Computed values

At the PET-OMat-S (machine-learned potential) level, MnCuSrGe2 in C2, No. 5 (remark: not the ground state) shows a cell volume per atom of 19.4 Å³/atom. According to r2SCAN+rVV10, SnAl2ZnN4 in Pm, No. 6 has a me* of 0.20 m₀. At the HSE06+D3(BJ) level, AsOF in P2_1, No. 4 ((010) plane strained biaxially by -0.5%) shows a calculated minimum vertical band gap of 5.634 eV. At the PBEsol level, ordered Hf0.5Ti0.5O2 in P-42_1m, No. 113 ((001) plane strained biaxially by -1.6%) shows a strain component in the direction normal to (001) of 1.071 %. According to r²SCAN, BiLa4SbSe2 in P2/m, No. 10 has a lowest zone-centre optic mode frequency (negative when imaginary) of 60.22 cm^-1. At the PET-OMAD-S (machine-learned potential) level, Ge2SnS3 in P-3m1, No. 164 shows a cell volume per atom of 20.5 Å³/atom. At the HSE06 level, Ta2V3Rh in R-3m shows a formation enthalpy of -0.36 eV per atom. According to TM, TaNbWMo in Imm2 (remark: doubtful: it includes the strain energy of another functional's geometry) has a formation enthalpy of -0.11 eV per atom. According to PBEsol, Li6PSe5Cl in F-43m has a formation enthalpy of -0.91 eV per atom. According to r²SCAN, zinc sulfide in P6_3mc, No. 186 has a lattice constant a of 3.809 Å, a length of lattice vector c of 43.55 Å, a density of 4.139 g cm⁻³, a mean nearest-neighbour distance of 2.332 Å, a shortest S–X distance (X in the first shell) of 2.332 Å and a maximum first-shell S–neighbour separation r_max of 2.337 Å. Measurements on ZnS (α (hexagonal), P63mc) find a density of 4.09 g/cm³ (theoretical density). According to r²SCAN, Mo5Nb2 in I4/mmm, No. 139 (ε_[110] = -0.8%, uniaxial) has a lattice constant a of 3.180 Å, a length of lattice vector c of 22.43 Å, a density of 9.746 g cm⁻³, a mean nearest-neighbour distance of 2.731 Å, a shortest Nb–X distance (X in the first shell) of 2.762 Å and a maximum first-shell Nb–neighbour separation r_max of 2.806 Å. At the vdW-DF3-opt2 level, Rb2LaReN4 in I-4 (remark: doubtful) shows a harmonic average of the effective mass of holes over crystal directions of 2.656 m₀. According to HSE06+D3(BJ), C16H4Cl4Bi4 in P-1, No. 2 (remark: doubtful: it includes the strain energy of another functional's geometry) has a formation enthalpy of 0.41 eV per atom. At the PBEsol level, CrN in I4/mmm (-1% biaxial strain in the (110) plane) shows a density of states within about 0.4 eV of the Fermi energy of 0.794 states/eV per atom, a largest local magnetic moment (spin contribution) of 2.018 Bohr magnetons, an energy relative to the unstrained structure of 4.227 meV/atom and an average in-plane normal stress (+ tensile, − compressive) of -7.168 GPa. Experiment gives unstrained CrN (phase not stated) an ordered moment of 2.4 μB (for Cr, 77 K). At the MACE-MPA-0 (machine-learned potential) level, Ca2Ni6SnC in R-3m (remark: without LO-TO splitting) shows a highest optical phonon frequency at Γ of 562 cm^-1. According to PBEsol, SnCd2PbSe4 in Pmm2, No. 25 has a cell volume per atom of 24.9 Å³/atom.